DFT results

When antipolar o-Hf₀.₅Zr₀.₅O₂ (Pbca) with 12.5% Gd cation substitution compensated by 3.12% vacancies on the O sublattice (polar-phase (001) in-plane lattice, ε_∥ = 0%, this phase in its lowest-energy epitaxial orientation, single quasirandom Hf₁₄Zr₁₄Gd₄O₆₂ supercell) is calculated with r2SCAN+rVV10, the V per cation is 34.36 Å^3 and the (σ_xx + σ_yy)/2 with z along the plane normal, tensile positive is 0.6 GPa.
We ran HSE06 on r2SCAN geometries on Ge on Si's site at the Si core of the basal 30° Shockley partial in SiC (space group P63mc) (4H polytype, Burgers vector 1/3⟨1-100⟩, line along ⟨11-20⟩, glide plane (0001), core structure: glide set, with its core atoms paired along the line, one defect per 12.3 Å of line) (remark: the same calculation in r2SCAN missed its lab check in Si) and found that its segregation energy to the dislocation for charge state 0, sign chosen so that positive means attraction is 0.14 eV.
We ran r2SCAN ΔSCF on r2SCAN+rVV10 geometries on a C atom (in C3H10NSi; bonded to 3 H and Si; one of 3 alike) of the adsorbed product of the step SiMe3(NHSiMe3) → SiMe3* + NHSiMe3* on clean TiN(100) slab (surface concentration Γ = 0.86 nm⁻²) (remark: its lab check passed, but had no case like this; the program warned about the relaxation's electronic state; the product may have lower forms; the hole is probably overscreened in this small cell; a charge-transfer final state, so the main line may lie higher) and found that its C 1s core-level binding energy relative to E_F (calibrated against one experimental peak) is 285.57 eV.
We ran ωB97X-D3(BJ) on gaseous Sc(OEt)3⁻ (doublet, anion of: triethoxoscandium) and found that its zero point energy (ZPE) is 5.682 eV.
When an In atom (bonded to 6 O; 2.95 Å from the defect) at an O vacancy holding one H (charge -1; as H on metal; the missing O was bonded to 4 In; nearest metals In at 1.6 Å, In at 2.0 Å, In at 2.3 Å, In at 2.7 Å and In at 3.8 Å) in amorphous In-Ga-Zn oxide (In:Ga:Zn = 4:1:1) is calculated with HSE06 on r2SCAN geometries (remark: such values missed their lab check, which had only other elements; a learned potential made the glass; it may ionize in a larger cell; metals trap two of the electrons, and in HSE06 such forms are almost never as stable as charge +1), the indium-115 quadrupolar coupling C_Q is -161 MHz.
We ran rev-vdW-DF2//r2SCAN+rVV10 on the etch step (*N)2(*NH)SiH + HF(g) → (*N)2(*NH)SiF + H2(g) (HF replacing H) on β-Si₃N₄(0001) with NH₂ and NH coverages of 6.0 and 6.0 nm⁻² (1.50 nm² slab model) (remark: not checked against measurements) and found that its adsorption energy E_ads before reaction (negative = exothermic) is -0.77 eV.
We ran PBE0-D3(BJ) on r2SCAN+rVV10 geometries on one triplet O2 molecule in amorphous Y2O3 (at one cell's bottleneck, centred 1.6 Å from the nearest atom of the undisturbed glass, closest contact O to O 2.18 Å) (remark: not checked against measurements; a learned potential made the glass; bonds of the glass change; the search can miss sites where the gas takes an electron or reacts; for the intact gas, which may also react with the glass; the gas reacts beyond the saddle; counted from a lower form of the glass; the gas is partly an ion, which semilocal DFT favours; some of the gas's spin passes to the glass; one of the path's saddles is unconfirmed, so the barrier may be too low; a lower path may be missing) and found that its gas permeation barrier, taken as the maximum insertion energy along the easiest path through the glass with respect to the free gas is 2.99 eV and its bottleneck energy of the easiest diffusion path through the glass, relative to the most stable site is 2.20 eV.
When Ru(MeCp)2 adsorbed on Ru(0001) precovered with 7.5 O per nm² (lateral cell area: 1.59 nm²) is calculated with RPBE//rev-vdW-DF2 (remark: the same calculation in rev-vdW-DF2 missed its lab check on clean surfaces), the energy of adsorption (negative = exothermic) is 0.49 eV and the ΔΔE_ads vs. clean surface (positive = weaker binding) is 0.00 eV.
We ran r2SCAN on an O atom (bonded to 1 In and 3 Zn; 3.92 Å from the defect) at an O vacancy with one H 4.6 Å away (charge -1; as H on metal; the missing O was bonded to 3 In and 1 Zn; the metals nearest to the vacant site are In at 1.7 Å, In at 2.3 Å, In at 2.5 Å, In at 2.5 Å and Zn at 3.5 Å) in amorphous InZnO_x (In/Zn = 1/1) (remark: such values missed their lab check; a learned potential made the glass; it may ionize in a larger cell; metals trap two of the electrons, and in HSE06 such forms are almost never as stable as charge +1; the sign means little, as η is near 1) and found that its C_Q (e²qQ/h) of ¹⁷O is -2.48 MHz and its electric-field-gradient (EFG) asymmetry η is 0.93.
When a Re-for-Al substitution in Al₈SbAs₇ (space group F4̄3m, #216) (ordered alloy, 16e site, first shell of 3 As and 1 Sb atoms, mean neighbour distance 2.49 Å) is calculated with r2SCAN (remark: this charge state isn't settled), the r_min(Re–As), charge state q = +1 is 2.43 Å and the magnitude of the Re displacement from its lattice site for defect charge +1 is 0.04 Å.
We ran DD-r2SCAN on B on Al's site next to a vacancy of N in wurtzite AlN (space group P63mc) (net spin 1 μB at charge +2 and 0 μB at charge +1) and found that its offset ΔQ of the potential energy curve minima for charge states +2 and +1 is 2.41 amu^½ Å and its ΔR_max between charge states +2 and +1 is 0.35 Å.
When a C atom (in C4H10AlO; bonded to H, O and 2 C) of reacted AlMe2(OiPr) (split into C4H10AlO (on Cu and O) and CH3 (on O)) on clean Cu₂O(111) slab (surface concentration Γ = 0.81 nm⁻²) is calculated with PBEsol ΔSCF on r2SCAN+rVV10 geometries (remark: not checked against measurements; another termination may be more stable; the surface is metastable, as it has a lower form; includes a rearrangement of the slab; other products may be lower), the C 1s core-level shift with respect to C bound to H, O and 2 C in gas-phase dimethylaluminum isopropoxide is -0.15 eV.
We ran HSE06 on a Ca-for-Hf substitution paired with a Ta-for-Hf substitution in monoclinic HfO₂ (charge -2, spin 1/2, about C1 symmetry, nucleus: Ca with 7 O at 2.21 to 2.42 Å, part of the defect, 3.28 Å from the atom with the most spin) and found that its ⁴³Ca nuclear quadrupole coupling constant is -1.54 MHz, its EFG asymmetry (V_xx − V_yy)/V_zz is 0.81 and its spin-up minus spin-down electron count in the atom's Voronoi cell is 0.000 electrons.
We ran RPBE//r2SCAN+rVV10 on the reaction Y-O-H* + AlMe3 → Y-O-AlMe2* + CH4 (next cycle's ligand exchange; following O-H* + YCp3 → O-Y(C5H5)2* + CpH and then O-Y(C5H5)2* + H2O → O-Y(C5H5)(OH)* + CpH and then O-Y(C5H5)(OH)* + H2O → O-Y(OH)2* + CpH; the grafted Y is bonded to three O and one OH of the surface) on hydroxylated α-cristobalite SiO₂(101) (single silanols, 4.9 OH/nm²) (lateral cell size 1.63 nm²) (remark: not checked against measurements; a surface group had already gained or lost an atom, unlike in the equation; the starting fragment isn't quite the equation's) and found that its adsorption energy E_ads of the reactant (negative = exothermic) is -1.03 eV, its reaction energy from separated reactants to separated products is -1.92 eV, its pre-desorption reaction energy E_rxn (vs. separated reactants) is -1.88 eV and its desorption energy of the gas-phase product is -0.04 eV.
We ran B3LYP-D4/C-PCM with 12 explicit outer waters on aqueous [WCl2(OH)3(H2O)]⁻ (octahedral, triplet) and found that its d_avg(W–Cl) is 2.476 Å, its mean bond length ⟨W–OH⟩ is 1.979 Å, its ⟨r(W–OH2)⟩ is 2.240 Å, its no. of H-bonds donated to outer H₂O is 5 and its n_HB accepted from outer-shell waters is 8.
We ran PW6B95-D3(BJ)//ωB97X-D3(BJ) on the Ir(CO)₄ + HCl abstraction channel of the gas-phase Cl + IrH(CO)₄ reaction (remark: the same calculation in ωB97M-V missed its lab check on activation energies; strong spin-orbit coupling is left out) and found that its ΔH‡(298 K) relative to separated reactants on the doublet surface is -55.4 kJ mol⁻¹.